Simulation summary

Task: estimate the PBEsol result for randomly distributed substitutional Ta on Rh sites in Rh (Fm3̄m) (12.0 defects per 100 lattice sites).
Answer: typical Ta–Ta nearest-neighbor distance 2.95 Å, typical interatomic distance from tantalum to the closest rhodium atom 2.60 Å and typical Rh–Rh nearest-neighbor distance 2.66 Å

Task: estimate the PBEsol result for randomly placed Ta atoms on Al sites in NiAl (Pm-3m) (6.1 per 100 lattice sites, or 12% of the Al sites, begun with parallel moments).
Answer: typical Ta–Ta nearest-neighbor distance 3.67 Å, typical interatomic distance from tantalum to the closest aluminum atom 2.88 Å, typical interatomic distance from tantalum to the closest nickel atom 2.50 Å, typical Al–Al nearest-neighbor distance 2.85 Å, typical interatomic distance from aluminum to the closest nickel atom 2.48 Å and typical Ni–Ni nearest-neighbor distance 2.84 Å

Q: What does PBEsol give for randomly placed Ta atoms on W sites in WC (P-6m2) (11.8 per 100 lattice sites, or 24% of the W sites)?
A: The typical Ta–Ta nearest-neighbor distance is 2.89 Å, the typical interatomic distance from tantalum to the closest tungsten atom is 2.84 Å, the typical interatomic distance from tantalum to the closest carbon atom is 2.21 Å, the typical W–W nearest-neighbor distance is 2.84 Å, the typical interatomic distance from tungsten to the closest carbon atom is 2.18 Å and the typical C–C nearest-neighbor distance is 2.81 Å.